Calculated properties

homogeneous gas reaction in which MoBr4 and SiH2Cl2 swap ligands to yield MoHBr3 and SiHBrCl2 | ωB97M-V//ωB97X-D3(BJ) | ratio of the Eckart tunneling-corrected to the uncorrected rate constant for the highest TS at 100 °C 1 | ratio of the Eckart tunneling-corrected to the uncorrected rate constant for the highest TS at 200 °C 1 | ratio of the Eckart tunneling-corrected to the uncorrected rate constant for the highest TS at 300 °C 1 | ratio of the Eckart tunneling-corrected to the uncorrected rate constant for the highest TS at 400 °C 1